Crystal	Symmetry	Theory	Mean atomic volume [Å³ per atom]
La4NiCu2Bi8	I-42m	GGA-PBE	28.4